{"compound": "LuScV2O8", "space_group": "I-4m2", "method": "r²SCAN", "volume per atom [Å3/atom]": 12.2}
{"compound": "orthorhombic LiTiNO", "space_group": "Pmmn", "method": "GGA-PBEsol", "formation energy from the elements [eV per atom]": -2.15}
{"compound": "tetragonal ZrVSn", "space_group": "I4/mmm", "method": "r²SCAN", "DOS within ~0.2 eV of E_F [states/eV per atom]": 0.587}
{"compound": "hexagonal Mg3Y3IrSi2", "space_group": "P-62m", "method": "optB86b-vdW", "calculated energy gap [eV]": 0.00}
{"compound": "tetragonal LaSb2O4I", "space_group": "P4/mmm", "method": "r²SCAN-L", "volume per atom [Å3/atom]": 18.4}
{"compound": "hexagonal ZrRuZn", "space_group": "P-62m", "method": "AM05", "DOS within ~0.2 eV of E_F [states/eV per atom]": 0.682}
{"compound": "rhombohedral magnesium telluride", "space_group": "R-3m", "system": "uniaxially strained by -1% along [11-20]", "method": "r²SCAN+D4", "energy difference ΔE with respect to the unstrained lattice [meV per atom]": 0.385, "tension-positive uniaxial stress [GPa]": -0.370}
{"compound": "orthorhombic PtNiGeSi", "space_group": "Pmc21", "method": "OFR2", "DOS within ~0.2 eV of E_F [states/eV per atom]": 0.263}
{"compound": "orthorhombic Mg4SnSe5", "space_group": "Immm", "method": "optB88-vdW", "formation energy from the elements [eV per atom]": -1.20}
{"compound": "orthorhombic InGaMgO4", "space_group": "Imma", "method": "LDA", "directional harmonic mean hole mass ⟨1/m_h*⟩⁻¹ [mₑ]": 1.306}
{"compound": "rhombohedral Pb2Hg2STe3", "space_group": "R3m", "method": "revPBE0+SOC", "calculated lowest direct band-gap energy E_dir [eV]": 0.584}
{"compound": "monoclinic InGaSTe", "space_group": "Pm", "method": "GGA-PBEsol", "effective mass of electrons [mₑ]": 0.23}